First-principles data

* AgAlSeS (Cc): r2SCAN magnetization M 0.00 μB/atom